Zr$_{3}$Mn$_{3}$Co$_{3}$Si$_{2}$Ge [Imm2, No. 44] was studied in optB88-vdW (remark: doubtful: it includes the strain energy of another functional's geometry), where its ΔE$_{f}$ equals -0.38 eV per atom.
Within LDA, Rb$_{2}$TlKH$_{4}$ [Cmmm, No. 65] is found to have a ΔE$_{f}$ of -0.11 eV per atom.
Within HSE06, HfGe [Pnma, No. 62] is found to have a ΔE$_{f}$ of -0.72 eV per atom.
AuBiO$_{4}$ [I$\bar{4}$, No. 82] was studied in optB88-vdW (remark: doubtful: it includes the strain energy of another functional's geometry), where its ΔE$_{f}$ equals -0.26 eV per atom.
Within PBEsol, Ca$_{4}$Mg$_{2}$Te$_{5}$S [C2/m, No. 12] is found to have a ΔE$_{f}$ of -1.43 eV per atom.
Within r2SCAN, SrNi$_{2}$Si [Pmmn, No. 59] is found to have a ΔE$_{f}$ of -0.51 eV per atom.
Within r2SCAN, Nb$_{3}$Ga [Pmmn, No. 59] is found to have a ΔE$_{f}$ of -0.15 eV per atom.
1T-Sc$_{2}$CCl$_{2}$ was studied in rVV10, where its ΔE$_{f}$ equals -1.73 eV per atom.
Within vdW-DF-cx, Co$_{3}$Nb$_{2}$O$_{8}$ [P$\bar{1}$, No. 2] (remark: doubtful: it includes the strain energy of another functional's geometry) is found to have a ΔE$_{f}$ of -1.99 eV per atom.
CdZn$_{2}$S$_{2}$Te [P3m1, No. 156] was studied in r2SCAN, where its ΔE$_{f}$ equals -0.74 eV per atom.
HfTi$_{3}$CN$_{3}$ [Pm$\bar{3}$m, No. 221] was studied in HSE06 (remark: doubtful: it includes the strain energy of another functional's geometry), where its ΔE$_{f}$ equals -1.69 eV per atom.
Within LDA, HgMg2ZnSeTe3 [Amm2] (remark: doubtful: it includes the strain energy of another functional's geometry) is found to have a ΔE$_{f}$ of -0.58 eV per atom.